{"formula": "a-InGaZnO₄ at a low density of 5.24 g/cm³", "case": "Ga atom (bonded to 4 O; 3.33 Å from the defect) at an O vacancy holding one H (charge +1; as H on metal; the missing O was bonded to 1 In, 1 Ga and 1 Zn; nearest metals Zn at 1.8 Å, In at 2.0 Å, Ga at 2.8 Å, Zn at 3.0 Å and Zn at 3.3 Å)", "xc": "r2SCAN", "remark": "not checked against measurements; a learned potential made the glass; the structure isn't a minimum in HSE06; without the cell's charged background, about 0.2 eV higher per unit of positive charge; with the core hole its sign may differ", "Ga 1s binding energy shift without final-state effects, relative to the Ga average in the defect-free film [eV]": -0.27, "initial-state Ga 1s core-level shift (CLS) from the same atom's binding energy in the pristine structure [eV]": 0.02}
{"formula": "amorphous phase of In-Ga-Zn-O with 1:3:2 cation stoichiometry", "case": "Ga atom (bonded to 5 O; 3.18 Å from the defect) at an O vacancy holding one H (charge -1; as H on metal; the missing O was bonded to 1 Ga and 3 Zn; nearest metals Ga at 1.6 Å, Zn at 1.6 Å, Ga at 2.0 Å, Ga at 3.2 Å and Ga at 3.3 Å)", "xc": "r2SCAN", "remark": "not checked against measurements; a learned potential made the glass; it may ionize in a larger cell; metals trap two of the electrons, and in HSE06 such forms are almost never as stable as charge +1; without the cell's charged background, about 0.2 eV higher per unit of positive charge; with the core hole its sign may differ", "Ga 1s binding energy shift without final-state effects, relative to the Ga average in the defect-free film [eV]": -0.17, "initial-state Ga 1s core-level shift (CLS) from the same atom's binding energy in the pristine structure [eV]": -0.14}
{"formula": "amorphous Ga₂O₃", "case": "Ga atom (bonded to 6 O; 3.98 Å from the defect) at interstitial H (charge -1; as H on metal; nearest metals Ga at 1.6 Å, Ga at 2.8 Å, Ga at 2.9 Å, Ga at 3.0 Å and Ga at 3.2 Å)", "xc": "r2SCAN", "remark": "not checked against measurements; a learned potential made the glass; usually not the lowest form at this charge; without the cell's charged background, about 0.2 eV higher per unit of positive charge; with the core hole its sign may differ", "Ga 1s binding energy shift without final-state effects, relative to the Ga average in the defect-free film [eV]": 0.10, "initial-state Ga 1s core-level shift (CLS) from the same atom's binding energy in the pristine structure [eV]": -0.21}